Formula & Symmetry & Case & Functional & Energy relative to the unstrained cell [meV/atom] & Shear stress [GPa] \\
\hline
selenious anhydride & #135 & +0.75% [110]/[001] shear strain & rVV10 & 0.007 & 0.020 \\
CHf$_2$Sn MAX phase & - & +2.25% [1$\bar{1}$00]/[0001] shear strain & PET-OMat-S (machine-learned potential) & 2.652 & 2.140 \\